At the DD-PBE0 on HSE06 geometries level, a Cu_{Ti} center in anatase titanium dioxide (charge 0, spin 3/2, about C2v symmetry, nucleus: Ti with 6 O at 1.81 to 2.10 Å, 3.15 Å from the atom with the most spin, mean of 2 alike) (remark: hardly checked against measurements for such a metal; a lower, rearranged state exists) shows an isotropic hyperfine parameter a for ⁴⁷Ti of 1.40 MHz and a ⁴⁷Ti anisotropic hyperfine coupling b (A∥ = a + 2b) of -0.14 MHz. According to HSE06 ΔSCF on r2SCAN geometries, a V_{O} center in HfZrO4 (HZO) (Pc, #7) (polar orthorhombic phase, Hf and Zr in alternate (001) planes, charge 0, on the O site with 2 Hf at 2.12 to 2.24 Å and 2 Zr at 2.15 to 2.26 Å, atom: Hf with 6 O at 2.05 to 2.22 Å, 2.1 Å from the defect) (remark: such values missed their lab check, which had only other elements; the frozen core may make Hf's shifts 10 to 20% too large) has a binding-energy shift of the Hf 4f photoemission peak from its position in the defect-free material of -0.51 eV. At the DFT (PBEsol) level, orthorhombic Pca2_1 HfO2 with Gd and Si on 6.25% and 3.12% of the cation sites and compensating V_O on 1.56% of the O sites (no applied stress, one SQS realization with cell contents Hf29Gd2SiO63) shows a mean static dielectric constant at fixed strain of 23.2, a static k value along the long a-axis at fixed strain of 20.1, an ε22(0), electronic plus ionic, at fixed strain of 24.9 and an εcc(0) at fixed strain, c being the polar axis of 24.5. At the optB88-vdW//rev-vdW-DF2 level, splitting of CH3N(C)CHC* into co-products CH3NC* and CHC* on the (111) face of nickel (remark: not checked against measurements) shows a reaction energy for separately adsorbed reactants and products of -0.01 eV. At the DFT (r2SCAN) level, P at the Σ11 (113)[1-10] symmetric tilt grain boundary in fcc Ir (substituting for Ir, 8.16 solute atoms per nm²) (remark: the solute changed the boundary's structure) shows a closest P-Ir approach of 2.37 angstrom, a nearest-neighbor P-P distance (shortest) of 2.72 angstrom, a Bader charge qB of the P impurity of 0.27 e and an additional expansion perpendicular to the boundary plane vs. the clean boundary of -0.28 angstrom. At the DFT (r2SCAN) level, V_O near the a-SiO2/a-InGaZnO4 interface, model 2 (layer: amorphous InGaZnO4, distance from interface 1: 6.6 Å, bonded atoms: 3 Ga + 1 In) (remark: one site in one model; a metastable level in HSE06; the glass itself may hold the carrier; the same calculation in HSE06 missed its lab check) shows a (+1/0) charge transition level above the VBM of amorphous InGaZnO4 of 1.12 eV. At the rev-vdW-DF2 level, a supported Ag cluster of 4 atoms on α-SiO2(101) (cristobalite) with 4.9 single SiOH/nm² (minimum-energy configuration found, non-reacted with the surface) (remark: the same calculation in r2SCAN+rVV10 missed its lab check) shows an energy released per atom when isolated adatoms aggregate into the cluster (positive if exothermic) of 1.19 eV, a formation energy per atom with respect to bulk metal of 1.35 eV, an Eb = (E_slab + n E_atom − E_cluster/slab)/n of 1.41 eV and a binding energy relative to separate adsorbed clusters of 2 and 2 atoms (positive if bound) of 0.69 eV. At the r2SCAN+rVV10 level, (dimethylamino)dimethyl(3,3,3-trifluoropropyl)silane adsorbed on clean Ru(0001) surface (simulation cell cross-section 1.01 nm²) shows a shortest nitrogen–ruthenium distance, from the molecule to the surface of 2.35 angstrom, a maximum relative elongation of the molecule's Si–N bonds on adsorption of 5 % and a net Bader charge of the adsorbed molecule of -0.02 e. At the rev-vdW-DF2//r2SCAN+rVV10 level, an inhibitor layer of (dimethylamino)trimethylsilane (bound by SiMe3(NMe2) → SiC3H9* + C2H6N*) on W(110), with half a layer of O in threefold hollows (2×1) (1.70 nm² cell) (remark: r2SCAN+rVV10 missed its lab check on layers' densities and losses; sensitive to the site) shows a differential reaction energy per molecule between coverages of 0 and 0.6 nm⁻² of -1.70 eV, a differential reaction energy per molecule between coverages of 0.6 and 1.2 nm⁻² of -1.44 eV and a differential reaction energy per molecule between coverages of 1.2 and 1.8 nm⁻² of -0.31 eV. According to LC-ωPBE-D3(BJ)/SMD//B3LYP-D4, Si–N bond rupture upon HF attack on the silicon nitride model compound Si(NHSiH3)F2-NHSiH3 in aqueous media (3 additional explicit water molecules, 1 M etchant, associative mechanism) (remark: this method missed its lab check) has a ΔGRC relative to isolated reactants (T = 25 °C) of 31.1 kJ mol⁻¹, a relative Gibbs free energy of TS1 (Si-F bond forming and 2 H transfers, 25 °C, separated reactants set to zero) of 43.0 kJ mol⁻¹, a free-energy difference at 25 °C (first intermediate, an adduct, minus separated reactants) of 19.0 kJ mol⁻¹, a relative Gibbs energy of the adduct INT2 (25 °C, separated reactants as zero) of -12.4 kJ mol⁻¹ and a ΔG of the product complex vs. separated reactants (25 °C) of -40.0 kJ mol⁻¹. At the PBEsol on rescaled r2SCAN geometries level, a free-standing 1.9 nm thick (110) film of RuAl (Pm-3m) (9 atomic layers, with 7.9 N atoms/nm² adsorbed in an ordered layer on the top face) (remark: this method missed its lab check on elements' work functions) shows a WF (avg. of top and bottom faces) of 5.26 eV. According to LC-ωPBE-D3(BJ)/SMD//B3LYP-D4 with no outer waters and a literature proton hydration energy, the protolytic equilibrium [Ge(C2H3O2)(OH)3(H2O)] ⇌ [Ge(C2H3O2)(OH)4]⁻ + H⁺ in aqueous medium (ligand, in any protonation state: acetate) (remark: the same calculation in ωB97M-V/SMD missed its lab check; the method's mean absolute error on like measurements is 4.1 log units) has a pK_a at 25 °C of 2.3. At the DFT (PBEsol) level, interstitial C at the coincidence interface of RuAl(110) with Ti(0001) (one solute atom per 1.26 nm², matched at 10:18 surface cells, rotated by 5.3°, Ti strained by -2.2% and -4.2%) (remark: not checked against measurements; an idealized interface, with no sites tried inside the Ti) shows an E_seg at the most stable site, relative to a bulk RuAl interstitial site (negative = bound) of -1.64 eV. According to DD-r2SCAN, Re on Hf's site in monoclinic HfO2 (P21/c) (net spin 2 μB at charge -1 and 3 μB at charge -2) (remark: a lower electronic state was found; one charge is never the lowest (negative U); the spin is unsure; such values missed their lab check) has a reorganisation energy λ for q = -1, starting at the q = -2 equilibrium geometry of 2.30 eV. At the ωB97M-V/SMD//B3LYP-D4 level, the aqueous cleavage of the Si-O bond of Si(CH3)-O at a corner of the cage Si4O6, whose other corners bear H (a cluster model of a low-k organosilicate) by F⁻ (3 additional explicit water molecules, 1 M etchant, associative mechanism) (remark: this method missed its lab check) shows an effective activation Gibbs energy at 25 °C (maximum rise above the lowest preceding minimum, reactants included) of 42.0 kJ mol⁻¹, a decadic logarithm of the Eyring–Polanyi rate per bond in s⁻¹ at 25 °C with etchant at 1 mol dm⁻³ of 5.4 and a log10 of the dilute-limit bimolecular TST rate constant per bond in M⁻¹ s⁻¹ at 25 °C of 5.4. At the r2SCAN+rVV10 level, wz-AlN:Zn,W with 25% Zn and 8.33% W as percentages of all cation sites (no applied stress, one SQS realization with cell contents Al32Zn12W4N48) (remark: not checked against measurements) shows an a-axis lattice constant of 3.172 angstrom and a unit-cell edge c of 5.077 angstrom. At the PBE0-D3(BJ) on r2SCAN+rVV10 geometries level, the reaction Se-Se + HF → Se-F + H-Se of one molecule with one Se-Se bond in amorphous phase of GeSe2 (at one 2.36 Å bond picked as typical, with the attacked Se bonded to 1 Se and 1 Ge, and the leaving Se to 1 Ge and 1 Se at an angle of 98° to the bond) (remark: a learned potential made the glass) shows a calculated Eg(Γ) before the molecule arrives of 2.36 eV and a calculated cell bandgap at the Γ point with the molecule adjacent, prior to reaction of 2.35 eV. According to hybrid DFT (HSE06), an In atom (bonded to 3 O at 2.11 to 2.21 Å and 1 Ga at 2.71 Å; 1.6 Å from the defect's centre; 1.0 Å into the amorphous In3GaZn2O8 from the interface) at an O vacancy (charge 0; 0.1 Å into the amorphous In3GaZn2O8 from the interface) in a stack of amorphous Al2O3 on amorphous In3GaZn2O8 (remark: one small model of the interface; not converged with the cell's size) has an In IAO charge (ground state) of 0.82 e. At the ωB97M-V//r2SCAN+rVV10 level, the reaction Si2H6(g) → SiH3* + SiH3* (dissociative adsorption) at the two atoms of one dimer (bare Si and bare Si) on otherwise hydrogen-covered Si0.75Ge0.25(001)-(2×1) surface, epitaxially strained to the Si lattice parameter (−1.0%) (periodic surface cell, 2.36 nm²) (remark: not checked against measurements; one random arrangement of the alloy) shows an energy of adsorption before reaction, with negative values for bound states of -0.58 eV and a reaction energy from separated reactants to product of -2.78 eV. At the HSE06 ΔSCF on r2SCAN geometries level, interstitial Cu in zinc-blende GaAs (F-43m) (charge +1, atom: Ga with 4 As at 2.44 to 2.50 Å and 1 Cu at 2.87 Å, 2.9 Å from the defect) (remark: such values missed their lab check, which had only other elements; one k-point can split like atoms by about 0.3 eV) shows a binding-energy shift of the Ga 2p photoemission peak from its position in the defect-free material of 0.30 eV. According to DFT (r2SCAN), an O atom (bonded to 3 Zn; 3.35 Å from the defect) at an O vacancy (charge +2; the missing O was bonded to 2 Ga and 2 Zn; nearest metals Ga at 1.8 Å, Ga at 2.4 Å, Zn at 2.5 Å, Zn at 2.8 Å and Zn at 2.8 Å) in amorphous Ga-Zn oxide (Ga:Zn = 1:1) (remark: not checked against measurements; a learned potential made the glass; includes a lasting rearrangement of the glass; without the cell's charged background, about 0.2 eV higher per unit of positive charge; with the core hole its sign may differ) has an O 1s XPS binding energy shift (initial-state approximation) referenced to the mean of all O sites in the defect-free film of -0.74 eV and an O 1s binding energy shift in the initial-state approximation, relative to the same atom without the defect of 0.34 eV. At the DFT (LDA) level, wz-GaN:Mg,Mo with 6.25% Mg and 2.08% Mo as percentages of all cation sites (no applied stress, one SQS realization with cell contents Ga44Mg3MoN48) (remark: the same calculation in HSE06 missed its lab check) shows a calculated energy band gap (counting any defect levels) of 0.98 eV. According to CCSD(T)//ωB97X-D3(BJ), the gas-phase dissociative electron attachment e⁻ + AlMe2(SH) → AlMe(SH)⁻ + CH3 (remark: not checked against measurements) has a 0 K thermochemical threshold energy of 2.03 eV. According to r2SCAN+rVV10//rev-vdW-DF2, the bond scission of adsorbed CH3CH that gives CH2CH* and H* on platinum (111) (remark: not checked against measurements) has a reaction energy for separately adsorbed reactants and products of -0.36 eV. At the r2SCAN+rVV10 with HSE06 band edges level, a Mo_{i} center in zinc-blende indium arsenide (Δμi = 0 for all elements, relative to the elemental phases) (remark: a lower state may be missing; not checked against measurements) shows a defect formation energy with EF halfway between the VBM and CBM of 3.06 eV and a ground-state defect charge for EF − EV = Eg/2 of 2 e. According to rev-vdW-DF2 on r2SCAN+rVV10 geometries, one N2 molecule in amorphous SiC:H dielectric whose H atomic fraction is 42% (represented by Si40C44H60) (at the diffusion-path bottleneck for a single cell, surrounding ring of 9 Si and 9 C, nearest atom of the undisturbed glass 1.51 Å from the centre, closest gas–glass pair N–H at 1.86 Å) (remark: not checked against measurements; the glass is a bond-switching model; the top is approximate, as no saddle converged) has an activation energy for permeation, from the gas phase to the top of the easiest path through the glass of 1.99 eV and a migration barrier from the lowest-energy site to the highest saddle point on the most favorable path through the glass of 2.32 eV. According to PBEsol (partly with r2SCAN force constants) + T-matrix and Boltzmann transport, a Co_{Ga} center in zinc-blende gallium phosphide (charge state -1, 3 unpaired electrons, free-carrier scattering neglected) (remark: the same calculation in r2SCAN missed its lab check on dopants that give free carriers; the defect's scattering is probably a little low; leaves out scattering by the defect's spin or reorientation; the change in the bonds probably reaches beyond the atoms calculated) has a phonon thermal conductivity at 300 K and a defect density of 1 × 10¹⁷ cm⁻³ of 96.9 W/(m K), a κph (T = 300 K, n_def = 1 × 10¹⁸ cm⁻³) of 96.6 W/(m K), a κL at 300 K with 1 × 10¹⁹ defects/cm³ of 94.0 W/(m K), a 300 K lattice thermal conductivity at a defect density of 1E20 cm-3 of 77.2 W/(m K) and a phonon heat conductivity for 1 × 10²¹ defects per cubic centimeter at 300 K of 41.5 W/(m K). According to ωB97M(2)//PBE0-D3(BJ), the gas-phase reaction La(NMe2)3 → LaH(NMe2)2 + MeN=CH2 (remark: not checked against measurements) has a reaction enthalpy change, ΔH_rxn (298 K) of 190.4 kJ mol⁻¹. At the harmonic transition-state theory on r2SCAN+rVV10//rev-vdW-DF2 level, the reaction Al(C2H5)3* → Al(C2H5)2* + C2H5* on Al-terminated θ-CuAl2(001) precovered with 4.1 C2H5 per nm² (1.46 nm² cell) (remark: the same calculation in rev-vdW-DF2 missed its lab check on clean surfaces' barriers; the surface itself rearranges; the layer rearranges into a higher form than its reference, and a lower one may exist; getting through the layer probably has a higher barrier; may be too fast, as any rise to the separated fragments isn't counted) shows a log10 of the forward rate constant in s⁻¹ at 200 °C of 7.0, a log10 of the forward rate constant in s⁻¹ at 300 °C of 7.6 and a log10 of the forward rate constant in s⁻¹ at 400 °C of 8.1. According to ωB97M-V//ωB97X-D3(BJ), gas-phase CO⁺ formation via e⁻ + Rh(CO)(PH3) → Rh(PH3) + CO⁺ + 2e⁻ (remark: not checked against measurements) has a 0 K thermochemical threshold energy of 15.79 eV. At the LDA on r2SCAN+rVV10 geometries level, a polar o-phase (Pca21) ZrO2 (111) film with 10 layers of metal ions and vacuum on both sides (polar axis ∥ c, H2O adsorbed on both sides (4 per side per 46 Å² cell), the positive side losing 1 H⁺ per cell to the negative side) (remark: not checked against measurements; some molecules are loosely bound and turn easily; sensitive to the arrangement of H) shows a vacuum level on the side the polarization points toward minus that on the opposite side of 0.99 eV. At the DFT (r2SCAN) level, a Zn atom (bonded to 4 O; 3.94 Å from the defect) at an O vacancy holding one H (charge +1; as H on metal; the missing O was bonded to 1 In, 2 Ga and 1 Zn; nearest metals Ga at 1.8 Å, Zn at 1.9 Å, In at 2.6 Å, Ga at 2.9 Å and Ga at 3.3 Å) in amorphous In-Ga-Zn-O (In:Ga:Zn = 1:3:6) (remark: such values missed their lab check; a learned potential made the glass; includes a lasting rearrangement of the glass) shows a C_Q (e²qQ/h) of ⁶⁷Zn of -27.9 MHz and an EFG asymmetry parameter η of 0.60.